Computed values

At the LC-ωPBE-D3(BJ)/SMD//B3LYP-D4 with no outer waters and a literature proton hydration energy level, the aqueous acid–base equilibrium [Mo(OH)4(H2O)2] ⇌ H⁺ + [Mo(OH)5(H2O)]⁻ (remark: the same calculation in ωB97M-V/SMD missed its lab check; the method's mean absolute error on like measurements is 4.1 log units) shows a −log Ka at 25 °C of 10.7. At the ωB97M-V/SMD//B3LYP-D4 with 12 explicit outer waters level, the aqueous-phase deprotonation step [SnCl2(H2O)2] → [SnCl2(OH)]⁻ + H2O + H⁺ (remark: this method missed its lab check; the method's mean absolute error on like measurements is 1.6 log units) shows a −log Ka at 25 °C of 0.9 and a standard Gibbs energy of reaction (ΔrG°) at 25 °C of 5.1 kJ/mol. According to r2SCAN-D4/SMD//B3LYP-D4 with 12 explicit outer waters, the ionization of the monoanion [PdCl3(H2O)]⁻ to the dianion [PdCl3(OH)]²⁻ and H⁺ in aqueous media (remark: the same calculation in ωB97M-V/SMD missed its lab check; the method's mean absolute error on like measurements is 2.6 log units) has a −log Ka at 25 °C of 7.1. At the PBE0-D3(BJ)/SMD//B3LYP-D4 with 12 explicit outer waters level, the aqueous equilibrium [Pd(OH)2(H2O)4]²⁺ ⇌ [Pd(OH)3(H2O)3]⁺ + H⁺ (remark: the same calculation in ωB97M-V/SMD missed its lab check; the method's mean absolute error on like measurements is 2.2 log units; a structure keeps a stray imaginary mode) shows a −log Ka at 25 °C of -1.3. At the PBE0-D3(BJ)/SMD//B3LYP-D4 with no outer waters and a literature proton hydration energy level, the aqueous equilibrium [RuO2F(OH)(H2O)] ⇌ [RuO2F(OH)2]⁻ + H⁺ (remark: the same calculation in ωB97M-V/SMD missed its lab check; the method's mean absolute error on like measurements is 4.1 log units; a closed shell was kept, though an open one is lower) shows a −log Ka at 25 °C of 2.8. At the ωB97M-V/C-PCM//B3LYP-D4 with no outer waters and a literature proton hydration energy level, the aqueous equilibrium [In(C2H3N3)(H2O)5]³⁺ ⇌ [In(C2H3N3)(OH)(H2O)4]²⁺ + H⁺ (ligand, in any protonation state: 1,2,4-triazole) (remark: the same calculation in ωB97M-V/SMD missed its lab check) shows a −log Ka at 25 °C of -8.1. According to LC-ωPBE-D3(BJ)/SMD//B3LYP-D4 with no outer waters and a literature proton hydration energy, the aqueous equilibrium [Zn(C6H5N3)(H2O)5]²⁺ ⇌ [Zn(C6H4N3)(H2O)5]⁺ + H⁺ (ligand, in any protonation state: benzotriazole) (remark: the same calculation in ωB97M-V/SMD missed its lab check; the method's mean absolute error on like measurements is 4.1 log units) has a −log Ka at 25 °C of 7.6. At the LC-ωPBE-D3(BJ)/SMD//B3LYP-D4 with no outer waters and a literature proton hydration energy level, [BiF2(H2O)5]⁺(aq) ⇌ [BiF2(OH)(H2O)2](aq) + 2 H2O + H⁺(aq) (remark: the same calculation in ωB97M-V/SMD missed its lab check; the method's mean absolute error on like measurements is 4.1 log units) shows a −log Ka at 25 °C of 0.1.